Task: estimate the r²SCAN+rVV10 result for the (0001) surface of Bi4In2S9 (P-3c1).
Answer: surface energy 0.4 J/m²

Q: What does r²SCAN give for the (301) surface of ZrPt8 (I4/mmm)?
A: The surface energy is 1.8 J/m².

Q: What does r²SCAN give for hexagonal calcium monoaluminate(11-22) surface?
A: The surface energy is 1.6 J/m².

Task: estimate the r²SCAN+rVV10 result for the (100) surface of CdZnGe2P4 (I-4).
Answer: surface energy 0.9 J/m²

Task: estimate the r²SCAN result for LiIr3(051) surface (Imm2).
Answer: surface energy 2.4 J/m²

Q: What does r²SCAN+rVV10 give for the (11-21) face of BaZnSiO4 (barium zinc orthosilicate) (P63) (remark: perhaps lowered by a distortion)?
A: The surface energy is 1.3 J/m².

Q: What does r²SCAN give for chalcopyrite lithium aluminum ditelluride(101) surface?
A: The surface energy is 0.4 J/m².

Q: What does r²SCAN+rVV10 give for Si2(CN2)N2(111) surface (Aea2) (remark: may be polar)?
A: The surface energy is 1.8 J/m².